Computed values

When the band of the rock of CH3 bonded to Al and Mo (the higher in wavenumber of 2 such; one mode per cell) at the reacting site after the step AlMe3 → AlMe2* + Me* on pristine Mo(110) slab (1.1 nm² cell) is calculated with PBEsol (remark: such values missed their lab check in r2SCAN+rVV10; the product may have lower forms), the harmonic frequency is 620 1/cm. When the etch step Br(g) → Br (on the site's own Ge), with none of the surface's bonds parted (the first reaction of Br• near the Ge-Ge dimer bond of (*Ge)2(*GeCl)GeCl) on Ge(100)-(2×1) slab fully Cl-capped at the dimers, one Cl per dimer atom (1.28 nm² cell) is calculated with r²SCAN+rVV10 (remark: this method missed its lab check on barriers; a barrierless path may exist; another bond may react more easily; its electronic state is in doubt; semilocal DFT tends to lower or remove radicals' barriers; the etchant has already bound at the start; the saddle may be that of another motion), the energy barrier from the start of the reaction path is 0.13 eV. When one Ne atom on free-standing monolayer 1H-MoS2 with two S vacancies, one in each face and as close as they can be is calculated with RPBE-D3(0) on r²SCAN+rVV10 geometries (remark: r2SCAN+rVV10 missed its lab check on the few such cases measured), the adsorption energy E_ads in the physisorbed state (negative when bound) is -0.052 eV. We ran ωB97M-V/SMD//B3LYP-D4 on the oxidation of the Si–H bond in the silicon cluster model Si(SiH3)3–H by aqueous H2O2 (6 further explicit waters, etchant at 1 mol/L, one-step oxidation) (remark: this method missed its lab check) and found that its gas-phase electronic contribution to the activation free energy at 25 °C is 96.9 kJ mol⁻¹, its continuum solvation component of the Gibbs free energy barrier at 25 °C is 0.9 kJ mol⁻¹, its contribution of the zero-point energy change to the free energy of activation at 25 °C is -3.9 kJ mol⁻¹, its thermal enthalpy term in the activation free energy at 25 °C is 0.8 kJ mol⁻¹ and its activation entropy term −TΔS‡ at 25 °C is 52.4 kJ mol⁻¹. We ran DD-r²SCAN on the Al self-interstitial in alpha-Al2O3 (#167) (net spin 1 μB at charge 0 and 0 μB at charge -1, in a metastable form at charge 0) (remark: such values missed their lab check) and found that its FWHM at 0 K of the luminescence from hole capture by a centre of charge -1 is 0.67 eV. When a Zn atom (neighbours O at 1.88 and 1.95 Å; H at 1.75 Å; nearest metal Ga at 2.83 Å; 1.74 Å from the defect) at an O vacancy holding one H (charge 0; as H on metal; the missing O was bonded to 2 In, 1 Ga and 1 Zn; nearest metals Zn at 1.7 Å, Ga at 1.9 Å, In at 2.3 Å, In at 2.6 Å and In at 3.9 Å) in low-density non-crystalline InGaZnO4 (mass density 5.24 g/cm³) is calculated with r2SCAN (remark: a learned potential made the glass; this form is never the stable one in HSE06), the s-channel spin population in the atom's projector augmented-wave sphere is 0.024 electrons, the atomic p spin population (PAW sphere) is 0.038 electrons and the l = 2 spin population in the atom's PAW augmentation sphere is 0.012 electrons. When a surface Si atom (bonded to 3 N, and to F of the adsorbate; 0.1 Å above the adsorbate-free surface's top heavy atom) beside intact adsorbed HF on adsorbate-free β-Si3N4(10-10) (coverage 0.76 per nm²) is calculated with r²SCAN ΔSCF on r²SCAN+rVV10 geometries (remark: its lab check passed, but had no case like this; at best metastable, as a reacted form is lower), the Si 2p3/2 core-level binding energy (CLBE, from the surface's pre-adsorption vacuum level, aligned to one measured peak) is 108.64 eV, the Si 2p3/2 binding energy shift relative to the substrate peak is 1.25 eV, the Si 2p3/2 core-level shift excluding final-state screening, relative to the same line of the substrate is 1.07 eV and the final-state component of the Si 2p3/2 CLS (referenced to the substrate line) is 0.18 eV. When the recoil ejection of CuBr from the surface of (111)-oriented copper with 6.1 × 10¹⁴ bromine atoms/cm² added to its bare surface (kick along the outward normal to the group CuBr as a whole with ligands that it shared with its neighbours, which has 9 Cu-Cu and 2 Br-Cu bonds to the surface and whose Cu lies 2.03 Å below the highest atom, 0.66 nm² cell at 0 K, one trajectory after a recoil of 6.232 eV) is calculated with r²SCAN molecular dynamics, the vertical displacement of CuBr at 20.69 fs is 0.590 Å, the vertical displacement of CuBr at 36.86 fs is 1.01 Å, the vertical displacement of CuBr at 59.95 fs is 1.58 Å, the vertical displacement of CuBr at 81.25 fs is 2.05 Å, the vertical displacement of CuBr at 106.4 fs is 2.56 Å and the vertical displacement of CuBr at 131.56 fs is 3.02 Å. When a surface N atom (bonded to 5 Ti, and to B of the adsorbate; 0.1 Å above the adsorbate-free surface's top heavy atom) beside intact adsorbed BMe3 on bare TiN(100) (coverage 0.86 per nm²) is calculated with r²SCAN ΔSCF on r²SCAN+rVV10 geometries (remark: its lab check passed, but had no case like this), the N 1s core-level binding energy (CLBE, Fermi-level reference, aligned to one measured peak) is 397.19 eV, the N 1s binding energy shift relative to the substrate peak is -0.03 eV, the N 1s core-level shift excluding final-state screening, relative to the same line of the substrate is -0.13 eV and the final-state component of the N 1s CLS (referenced to the substrate line) is 0.10 eV. When a Zn atom (bonded to 4 O; 3.34 Å from the defect) at an O vacancy holding one H (charge -1; as H on metal; the missing O was bonded to 2 Ga and 1 Zn; nearest metals Ga at 1.8 Å, Ga at 1.9 Å, Ga at 3.1 Å, Ga at 3.1 Å and Zn at 3.3 Å) in amorphous GaZnO_x (Ga/Zn = 2/1) is calculated with HSE06 on r²SCAN geometries (remark: such values missed their lab check; a learned potential made the glass; metals trap two of the electrons), the ⁶⁷Zn NQCC (C_Q) is 13.5 MHz. We ran rev-vdW-DF2 with HSE06 band edges on Sb-site Hf in stibnite Sb2S3 (on the 4c site with 5 S neighbours at a mean 2.70 Å, with the pure elements as reservoirs) (remark: not checked against measurements) and found that its defect formation enthalpy with the Fermi energy at midgap is -3.20 eV and its q minimizing the formation energy E_f(q) at EF = Eg/2 above the VBM is 1 e. We ran ωB97M-V/SMD//B3LYP-D4 on the first intermediate in the aqueous cleavage of the Ti-O bond of Ti(OH)3-OTi(OH)3 (a cluster model of TiO2) by HO2⁻ (keeping its O-O bond) (3 further explicit waters, etchant at 1 mol/L, a path on which the metal first binds the new group; at this point: with the bond whole and a new group other than water on the metal) and found that its Ti-O WBO (bond to leaving group) is 1.19. We ran r2SCAN on a Ga atom (bonded to 4 O; 3.90 Å from the defect) at interstitial H (charge -1; as a hydroxyl; nearest metals Zn at 2.2 Å, Zn at 2.3 Å, Ga at 2.4 Å, Ga at 2.5 Å and Zn at 2.6 Å) in amorphous GaZnO_x (Ga/Zn = 1/1) (remark: such values missed their lab check; a learned potential made the glass; metals trap two of the electrons; includes a lasting rearrangement of the glass) and found that its nuclear quadrupole coupling constant C_Q of ⁷¹Ga is 17.8 MHz and its electric-field-gradient (EFG) asymmetry η is 0.60. When the complex formed by a missing Hf atom and Hf-site W in monoclinic HfO2 (#14) (net spin 1 μB at charge +1 and 0 μB at charge 0, in a metastable form at charge 0) is calculated with HSE06 (remark: one charge is never the lowest (negative U); such energies were too low in their lab check), the vertical luminescence energy for conduction-band electron capture, initial defect charge +1 is 2.29 eV and the vertical photoionization energy for electron emission from charge state 0 is 5.37 eV. When an H atom (neighbours In at 1.88 Å (which has 5 O), In at 1.94 Å (4 O); nearest O at 2.53 and 2.71 Å) at an O vacancy holding two H (charge +2; as one H on metal and a hydroxyl; the missing O was bonded to 2 In and 1 Ga; nearest metals In at 2.0 Å, In at 2.1 Å, Ga at 2.8 Å, Ga at 3.0 Å and Ga at 3.4 Å) in amorphous InGaZnO_x (In/Ga/Zn molar ratio 3/2/1) is calculated with LAK on r²SCAN geometries (remark: such values missed their lab check, which had only other elements; a learned potential made the glass), the NQCC C_Q for ²H is 0.062 MHz and the electric-field-gradient (EFG) asymmetry η is 0.23. When Sr/Nb co-doped tetragonal HfO2 (P42/nmc) with 3.12% Sr and 6.25% Nb on the cation sites (stress-free, one quasi-random Hf29Nb2SrO64 cell) is calculated with r²SCAN+rVV10 (remark: not checked against measurements; the tetragonal cell is distorted, and is tetragonal only on average), the BH is 233 GPa and the shear modulus G (VRH) is 78 GPa.